We ran TASK on Si on C's site near the interface of SiO2 on the polar faces of 4H-SiC (model 3) (6.4 Å into the 4H-SiC from interface 1, the Si face, (0001), of 4H-SiC against SiO2, at a site bonded to 4 Si) (remark: one site in one model; shallow levels aren't counted) and found that its stable charge with the Fermi level at the VBM of 4H-SiC is 1 e and its stable charge with the Fermi level at the CBM of 4H-SiC is 0.00 e.
We ran HSE on a single F-for-O substitution in an amorphous oxide with cation composition In:Ga:Zn = 10:1:1 (remark: a learned potential made the glass; not checked against measurements; the sites that gave a value needn't be typical; some of the neutral vacancies are shallow in r2SCAN, and may ionise in a larger cell) and found that its standard deviation over sites of the Fermi level, counted upwards from the conduction band minimum, at which the ion takes two electrons and parts into a neutral O vacancy and a distant ion (charge +1) is 0.29 eV.
When CoCp2 adsorbed on bare AlN(10-10) (coverage 1.08 per nm², intact) is calculated with r2SCAN+rVV10 (remark: partly dissociated, with a bond stretched by over 18%; at best metastable, as a reacted form is lower in r2SCAN+rVV10), the deformation energy of the surface is 1.42 eV, the deformation energy of the adsorbate is 5.15 eV and the interaction energy of the deformed adsorbate and surface is -8.67 eV.
We ran HSE06 on r2SCAN geometries on an O atom (bonded to 1 In and 2 Ga; 3.43 Å from the defect) at an O vacancy holding one H (charge -1; as H on metal; the missing O was bonded to 1 In and 2 Ga; nearest metals Ga at 1.7 Å, Ga at 2.1 Å, Ga at 2.5 Å, In at 3.2 Å and In at 3.4 Å) in a-In–Ga–Zn–O with cation ratio In:Ga:Zn = 1:2:1 (remark: such values missed their lab check; a learned potential made the glass; metals trap two of the electrons, and in HSE06 such forms are almost never as stable as charge +1; includes a lasting rearrangement of the glass) and found that its quadrupole coupling C_Q of ¹⁷O is 5.81 MHz.
When Ti-site Si at the Σ5 (310)[001] symmetric tilt grain boundary of cubic rock-salt TiN (one solute atom per 0.57 nm²) is calculated with GGA-PBEsol (remark: not checked against measurements), the Rice-Wang change in the work of separation per solute atom (negative if embrittling) (solute left where the cleavage finds it) is 0.85 eV.
We ran HSE06-D3(BJ)//r2SCAN+rVV10 on the reaction O-H* + Sn(OMe)4 → O-Sn(OMe)3* + MeOH (first ligand exchange) on α-cristobalite SiO2(101) at a hydroxyl coverage of 4.9 nm⁻² (one OH per silanol Si) (1.63 nm² cell) (remark: not checked against measurements) and found that its adsorption energy before reaction (negative if bound) is -1.59 eV, its reaction energy (from the separated reactants to the separated products) is -1.02 eV, its reaction energy (from the separated reactants to the separated products, at the best site found) is -1.20 eV, its reaction energy (from the separated reactants to the adsorbed products, before desorption) is -1.70 eV and its desorption energy of the gaseous product is 0.69 eV.
We ran HSE on an unbroken Si–N bond near the interface of nitrided SiO2 on (001) silicon (1.5 Å into the amorphous SiO2 from interface 1, total charge 0, reaction: Si-N + HCl → Si-Cl + H-N) (remark: one path at one site in one model; may include a change elsewhere in the stack; not checked against measurements) and found that its forward barrier is 2.82 eV, its reverse barrier is 2.36 eV and its reaction energy (final less initial state) is 0.47 eV.
We ran r²SCAN on a single F-for-O substitution in an amorphous oxide with cation composition In:Ga:Zn = 1:3:6 (at an O site originally bonded to Ga at 1.83 Å, Zn at 1.94 Å, Zn at 1.94 Å, Zn at 2.40 Å) (remark: a learned potential made the glass; not checked against measurements; one site in one model) and found that its Fermi level, counted upwards from the conduction band minimum, at which the ion takes two electrons and parts into a neutral O vacancy and a distant ion (charge +1) is 0.59 eV.
When an ordered monolayer of the thiol C10H5F17S (R-SH → RS* + ½ H2, R = 1H,1H,2H,2H-perfluorodecyl) on bare (111)-oriented aluminum surface (2.9 molecules per nm², 1 per cell) is calculated with BEEF-vdW on rev-vdW-DF2 geometries (remark: not checked against measurements), the work function of the uncoated surface is 4.26 eV.
We ran r²SCAN on a Zn atom (bonded to 5 O at 1.97 to 2.20 Å) in a-In–Ga–Zn–O with cation ratio In:Ga:Zn = 5:1:6 (defect-free, quenched sample 5) (remark: such values missed their lab check; a learned potential made the glass) and found that its quadrupole coupling C_Q of ⁶⁷Zn is 7.1 MHz and its field-gradient asymmetry η is 0.79.
We ran harmonic transition-state theory on optB88-vdW//rev-vdW-DF2 on the reaction Co(iPr-dad)2* → Co(iPr-dad)* + iPr-dad* on Co/Si-terminated CoSi(100) precovered with 3.8 I per nm² (1.56 nm² cell, iPr-dad: 1,4-diisopropyl-1,4-diazabutadiene) (remark: the same calculation in rev-vdW-DF2 missed its lab check on clean surfaces' barriers; the barrier may be too high, as the path starts above the reactants' lowest state; the search may have missed a lower arrangement of the layer; a lower path may have been missed; any barrier to entering the layer is left out; DFT didn't follow the whole path; may be too fast, as any rise to the separated fragments isn't counted) and found that its log10 of the reaction probability per collision from the gas (300 °C, if the layer doesn't block it) is -0.3.
We ran r2SCAN with HSE06 band edges on a selenium atom occupying a nitrogen lattice site (Se_N) in YAl3N4 (Cm) (an ordered alloy, on the 2a site with 4 Al neighbours at a mean 2.02 Å, with the pure elements as reservoirs) (remark: not converged with the cell's size; not checked against measurements) and found that its formation energy with Fermi level in mid gap is -0.50 eV and its most stable charge with Fermi level in mid gap is 1 e.
We ran r2SCAN with HSE06 band edges on a gold atom occupying an aluminum lattice site (Au_Al) in ordered Ga0.25Al0.75P (P-43m) (an ordered alloy, in the growth that favours it most, with chemical potentials relative to the elements of 0 eV for Au and -1.18 eV for Al) (remark: not checked against measurements) and found that its formation energy with Fermi level at valence band top (charge +1) is 1.65 eV, its formation energy with Fermi level at valence band top (charge 0) is 2.00 eV, its formation energy with Fermi level at valence band top (charge -1) is 3.04 eV, its formation energy with Fermi level at valence band top (charge -2) is 4.54 eV and its formation energy with Fermi level in mid gap is 1.89 eV.
We ran GGA-PBEsol on the band of the antisymmetric deformation of CH3 bonded to C (2 modes per cell) at the reacting site after the step Pt(MeCp)Me3 → Pt(MeCp)Me2* + Me* on Ru(0001), with a quarter layer of O in hcp hollows (2×2) (1.0 nm² cell) (remark: not checked against measurements; the product may have lower forms) and found that its infrared intensity (per cell, field normal to the surface) is 12 km/mol.
When a silicon atom occupying a zinc lattice site complexed with an oxygen-site vacancy (Si_Zn–V_O) in ZnO (net spin 1 μB at charge +3 and 0 μB at charge +2) is calculated with HISS (remark: one charge is never the lowest (negative U); the pair isn't bound at some charges; such values missed their lab check), the emission width at 0 K (electron capture at charge +3) is 0.35 eV and the emission width at 0 K (hole capture at charge +2) is 0.44 eV.
We ran HSE on a titanium atom occupying a zirconium lattice site complexed with an oxygen interstitial (Ti_Zr–O_i) in monoclinic ZrO2 (P2_1/c) (charge +1, spin 1/2, about C1 symmetry, nucleus: O with 1 O at 1.35 Å and 3 Zr at 2.20 to 2.78 Å, part of the defect and with the most spin) and found that its principal ¹⁷O hyperfine value (smallest in size) is 53.1 MHz, its principal ¹⁷O hyperfine value (middle in size) is 56.3 MHz, its principal ¹⁷O hyperfine value (largest in size) is -250 MHz and its core-polarization part of the isotropic ¹⁷O hyperfine coupling is 86.8 MHz.
We ran r2SCAN-D4//rev-vdW-DF2 on gaseous CuC5F6HN2 in the saturated vapor over solid Cu3(C5HF6N2)3 (C5HF6N2 has SMILES FC(F)(F)c1cc(C(F)(F)F)[n-]n1) (molecular crystal, space group P-1, 2 formula units per primitive cell) (remark: the same calculation in rev-vdW-DF2 missed its lab check on differences between like compounds; melting and decomposition are ignored; this method overstates metal-organics' vapor pressures, on average over tenfold; a very soft mode may overstate the entropy and pressure) and found that its mole fraction (at the temperature where the vapor pressure is 1 Torr) is 4e-20.
We ran HISS on Ge on Si's site near the interface of SiO2 on Si0.5Ge0.5(001) strained to Si (3.0 Å into the amorphous SiO2 from interface 1, at a site bonded to 4 O, Fermi level at the VBM of Si0.5Ge0.5, against Ge and Si) (remark: one site in one model; not checked against measurements) and found that its formation energy (charge 0) is 3.96 eV.
When interstitial O near the interface of amorphous HfO2 on amorphous InGa3Zn2O8 (0.4 Å into the amorphous InGa3Zn2O8 from interface 2, bonded to 1 Ga + 1 Hf + 1 O at charge 0, bonded to 1 Ga + 2 Hf + 1 Zn at charge -2) is calculated with TASK (remark: one site in one model; a metastable level in HSE06; the same calculation in HSE06 missed its lab check), the transition level above valence band of amorphous InGa3Zn2O8 (0/-1) is 1.10 eV.
We ran HSE06 on r2SCAN geometries on an H atom (neighbours Ga at 1.65 Å (which has 3 O), Ga at 1.69 Å (3 O); nearest O at 2.50 and 2.61 Å) at an O vacancy holding two H (charge +2; as one H on metal and a hydroxyl; the missing O was bonded to 2 Ga; nearest metals Ga at 1.8 Å, Ga at 2.0 Å, Ga at 2.7 Å, In at 3.3 Å and In at 3.5 Å) in amorphous In-Ga oxide (In:Ga = 1:2) (remark: such values missed their lab check, which had only other elements; a learned potential made the glass) and found that its quadrupole coupling C_Q of ²H is 0.094 MHz and its field-gradient asymmetry η is 0.24.
When the aqueous-phase hydrolysis of the In-P linkage by water in the In(OH)2(H2O)-PH2 cluster representing InP (1 further explicit water, in pure water, hydrolysis) is calculated with ωB97M-V/SMD//B3LYP-D4 (remark: this method missed its lab check; includes the metal's uptake of water; the metal may hold too few waters), the electronic energy of the product complex relative to the separated reactants is 3.1 kJ/mol.
When Ge(100) slab with I surface coverage of 3.1 atoms per square nanometre, built from the bare p(2×2) surface with buckled dimers (1.28 nm² cell) is calculated with HSE06//r2SCAN+rVV10 (remark: r2SCAN+rVV10 missed its lab check on level shifts), the shift of the vacuum level from the unmodified surface (against the potential deep in the slab) is 0.60 eV.
We ran ωB97M-V//ωB97X-D3(BJ) on the gas-phase abstraction Al(CH3CH(CH3)O)(CH3)2 + Br → Al(CH3CH(CH3)O)(CH2)(CH3) + HBr and found that its reaction enthalpy at 298 K is 56.3 kJ/mol, its Gibbs energy of reaction at 100 °C and 1 bar is 48.3 kJ/mol, its Gibbs energy of reaction at 200 °C and 1 bar is 45.6 kJ/mol, its Gibbs energy of reaction at 300 °C and 1 bar is 42.8 kJ/mol and its Gibbs energy of reaction at 400 °C and 1 bar is 39.9 kJ/mol.
When the reaction Si-O + H2 → Si-H + H-O of one molecule with one Si-O bond in amorphous Al2SiO5 (at one 1.57 Å bond picked for a low transition state, with the attacked Si bonded to 4 O, and the leaving O to 1 Si and 1 Al at an angle of 147° to the bond, in the product) is calculated with r2SCAN+rVV10 (remark: a learned potential made the glass; the attacked bond doesn't fully break), the Bader charge of the attacked Si is 3.13 e, the Bader charge of the leaving O is -1.53 e, the Bader charge of the molecule's attacking H is -0.68 e and the Bader charge of the transferred H is 0.67 e.